Calculated properties

Formula; Case; Method; Remark; net Bader charge of the core-ionized xenon atom, core-hole charge included [e]; Adsorbate Bader electron gain in the core-hole state (overstates charge transfer)
pristine β-Si3N4(0001); Xe atom (bonded to Si of the surface) of reacted XeF2 (split into Xe (on Si) and 2 × F (on Si)), coverage 0.67 per nm²; r2SCAN on r2SCAN+rVV10 geometries; "the surface is metastable, as it has a lower form; other products may be lower; less sure, as electrons probably drifted into a level that the hole pulls down"; 0.93; 0.18